{"compound": "Nb on Ru's site in amorphous Ru50Ta50", "system": "mean over sites", "method": "DFT (r2SCAN)", "remark": "this method missed its lab check; a learned potential made the glass; only 2 sites gave a value; sites were chosen for an easy hop of the host's atom", "vacancy-hop activation energy relative to Ru self-diffusion (migration barrier difference minus binding energy) [eV]": -0.42}
{"compound": "baddeleyite-type HfO2", "system": "N_i–Zr_Hf pair, charge state +3, C1 symmetry", "method": "RPBE at r²SCAN's lattice", "remark": "the structure may be metastable in r2SCAN", "mean bond length d_N–O from the defect N to its 3 nearest O atoms (96-atom host supercell, 1×1×1 k-mesh) [angstrom]": 1.434}
{"compound": "the reaction AlH2I* → AlHI* + H* on Al-terminated θ-CuAl2(001)", "method": "harmonic transition-state theory on rev-vdW-DF2", "remark": "this method missed its lab check on barriers", "log10 of the forward rate constant in s⁻¹ at 200 °C": 8.6, "log10 of the forward rate constant in s⁻¹ at 300 °C": 9.4, "log10 of the forward rate constant in s⁻¹ at 400 °C": 10.0, "log10(k_rev/s⁻¹) at 300 °C, per site at unit coverages": 10.3, "log10 of the reactive sticking coefficient at 300 °C": 0.0}
{"compound": "α-In2Se3-like Ga2Se3 homobilayer in AcBbA BcCaB registry (bottom layer tetrahedral side up, top layer tetrahedral side down)", "system": "stacking sequence read from the bottom up, capital letters denote anions", "method": "rev-vdW-DF2", "remark": "not checked against measurements", "E_v vs. top-surface vacuum level [eV]": -6.175, "E_CBM w.r.t. the vacuum above the top surface [eV]": -5.491}
{"compound": "In-Ga-Zn oxide (amorphous, 2:2:1 metal atomic ratio)", "system": "Ga atom (bonded to 4 O; 3.16 Å from the defect) at interstitial H (charge +1; as a hydroxyl; nearest metals Ga at 2.3 Å, Zn at 2.6 Å, Ga at 2.9 Å, In at 3.1 Å and Ga at 3.2 Å)", "method": "HSE06 on r²SCAN geometries", "remark": "such values missed their lab check; a learned potential made the glass; includes a lasting rearrangement of the glass", "NQCC C_Q for Ga-71 [MHz]": 20.7}
{"compound": "gas-phase dissociative ionization e⁻ + AsMe → As⁺ + CH3 + 2 e⁻", "method": "ωB97M-V//ωB97X-D3(BJ)", "remark": "not checked against measurements; an atom's spin-orbit lowering may be too small", "reaction threshold energy from thermochemistry at 0 K [eV]": 12.01}
{"compound": "low-density non-crystalline InGaZnO4 (mass density 5.53 g/cm³)", "system": "Zn atom (bonded to 4 O; 2.89 Å from the defect) at interstitial H (charge -1; as H on metal; nearest metals In at 2.0 Å, In at 2.0 Å, Zn at 2.4 Å, Zn at 2.9 Å and In at 3.1 Å)", "method": "HSE06 on r²SCAN geometries", "remark": "such values missed their lab check; a learned potential made the glass; usually not the lowest form at this charge", "C_Q (e²qQ/h) of ⁶⁷Zn [MHz]": -14.1}
{"compound": "Hf(OH)2(g) dissociating to Hf(OH)(g) and OH(g)", "method": "CCSD(T)//ωB97X-D3(BJ)", "remark": "not checked against measurements", "BDE at 0 K [eV]": 5.67}
{"compound": "the gas-phase dissociation Ru(NMe2) → Ru + NMe2", "method": "r²SCAN-D4//ωB97X-D3(BJ)", "remark": "not checked against measurements; an atom's spin-orbit lowering may be too small", "BDE at 0 K [eV]": 2.30}
{"compound": "4H-SiC (P63mc) with Te on 6.25% of the C sites (3.0×10²¹ cm⁻³)", "system": "periodic array of neutral dopants, site beside 4 Si (hexagonal), at the undoped r2SCAN lattice, site symmetry 3m, no spin-orbit coupling", "method": "TASK on r²SCAN geometries", "remark": "not checked against measurements; another form is close in energy, and other methods may prefer it; the valence band edge is ill-defined", "doping shift ΔE_v of the lowest-energy component of the split VB edge [eV]": -0.439, "Bloch spectral weight of the lowest level of the split VBM [%]": 57, "E_v(doped) − E_v(undoped) for the second-lowest sublevel of the split edge [eV]": 1.133, "share of the valence-band-edge spectral weight in the second-lowest split level [%]": 35}
{"compound": "reaction IrCp(CO)2* + O* → Ir(CO)2* + cyclo[CH(O)CHCHCHCH]* on Ir(111)", "method": "rev-vdW-DF2", "remark": "the saddle is only one stage's, and another may be higher; DFT didn't follow the whole path", "transition-state Ir–C bond length for the bond being broken [angstrom]": 2.52, "d(C–O) at the transition state for the incipient bond [angstrom]": 1.44, "abs(ν_imag) at the TS, rigid slab [1/cm]": 166, "q_ads(TS), net Bader charge [e]": -0.38, "change in forward activation energy on including zero-point energy [eV]": 0.02}
{"compound": "isolated neutral Si–Ar diatomic system", "system": "lowest electronic state found, unrestricted calculation", "method": "scalar-relativistic r²SCAN", "total spin squared ⟨S²⟩ at an interatomic distance of 0.45 Å": 1.00, "total spin squared ⟨S²⟩ at an interatomic distance of 0.5 Å": 1.00, "total spin squared ⟨S²⟩ at an interatomic distance of 0.6 Å": 1.00, "total spin squared ⟨S²⟩ at an interatomic distance of 0.7 Å": 1.00, "total spin squared ⟨S²⟩ at an interatomic distance of 0.8 Å": 1.00, "total spin squared ⟨S²⟩ at an interatomic distance of 0.9 Å": 2.01}
{"compound": "gas-phase reaction Sr(mmp)2 → Sr(mmp) + mmp", "system": "mmp: 1-methoxy-2-methyl-2-propoxo", "method": "a collision-limit estimate on PBE0-D3(BJ)", "remark": "not checked against measurements", "log10 of an upper bound on the high-pressure rate constant in s⁻¹ at 200 °C": -24.7, "log10 of an upper bound on the high-pressure rate constant in s⁻¹ at 300 °C": -16.7, "log10 of an upper bound on the high-pressure rate constant in s⁻¹ at 400 °C": -11.2}
{"compound": "rearranged model of NH2- and NH-bearing amorphous Si3N4 with F replacing NH2 at an areal density of 1.7 nm⁻²", "system": "cell area 1.16 nm²", "method": "r²SCAN+rVV10", "remark": "from a provisional projection; one patch of a glass that a learned potential made", "mean ICOHP per F-Si bond, added F with 1 Si neighbors [eV]": -8.35, "mean ICOBI per F–Si bond, added F with 1 Si neighbours": 0.61}
{"compound": "beta-Ga2O3", "space_group": "C2/m", "system": "N_O defect, 4-fold Ga-coordinated O site, mean distance 2.01 Å, total magnetic moment 1 μB for q = 0 and 0 μB for q = -1, metastable configuration for q = 0", "method": "DFT (r2SCAN)", "remark": "this method missed its lab check", "(0/1-) charge transition level above the VBM [eV]": 0.92, "(0/1-) charge transition level below the CBM [eV]": 2.10, "expt.": "Ga2O3 (β, C2/m): defect level above the valence band 0.165 eV (film, for N, acceptor)"}
{"compound": "polar Pca2₁ HfO2 containing Mg on 3.12% of cation sites together with compensating O-site vacancies on 1.56% of O sites", "system": "-1% biaxial strain relative to the polar phase's (111) plane, lowest-energy orientation for this phase, one Hf31MgO63 SQS cell", "method": "DFT-LDA", "remark": "not checked against measurements", "shortest axis of the pseudocubic unit cell [angstrom]": 4.964, "median of the three pseudocubic lattice parameters [angstrom]": 4.990, "long-axis lattice parameter of the pseudocubic cell [angstrom]": 5.153}